| Crystal | System | Functional | Remark | 200 °C forward rate constant, log10(k/s⁻¹) | 300 °C forward rate constant, log10(k/s⁻¹) | 400 °C forward rate constant, log10(k/s⁻¹) | lg(k_rev/s⁻¹) at 300 °C, site-normalised, unit coverages |
|---|---|---|---|---|---|---|---|
| the reaction tmm* → CH2C(CH)CH2* + H* on Mo(111) | tmm: trimethylenemethane | harmonic transition-state theory on rev-vdW-DF2 | this method missed its lab check on barriers | 5.1 | 6.4 | 7.4 | 5.6 |
| CH3C(O)CCHC(CCH)CH(C)CH2* → CH2CH(C)C(CCH)CHC* + CH3CO* on Ru(10-15) | - | harmonic transition-state theory on optB88-vdW//rev-vdW-DF2 | the same calculation in rev-vdW-DF2 missed its lab check on barriers | 6.1 | 7.3 | 8.2 | 8.1 |